Simulation summary

| compound | space group | method | result |
|---|---|---|---|
| HfZr3Nb | P-1 | DFT-r2SCAN | mean Bader basin volume (Hf) 23.7 Å³; mean Bader basin volume (Zr) 21.0 Å³; mean Bader basin volume (Nb) 23.4 Å³ |
| CrWVTi | F$\bar{4}$3m | DFT-r2SCAN | absorption of a small sphere in water (400 to 700 nm) 9.9 μm²/μm³; absorption of a small sphere in water (700 to 1350 nm) 5.1 μm²/μm³ |
| CaCs$_{6}$S$_{4}$ | P6$_{3}$mc | r2SCAN+rVV10 | mean Bader charge (Cs) 0.76 e; mean Bader charge (Ca) 1.46 e; mean Bader charge (S) -1.50 e |
| AuPt$_{3}$Ba$_{2}$Ge$_{4}$ | P$\bar{4}$m2 | DFT-r2SCAN | resistivity times mean free path along worst axis 39.2 ×10⁻¹⁶ Ω m² |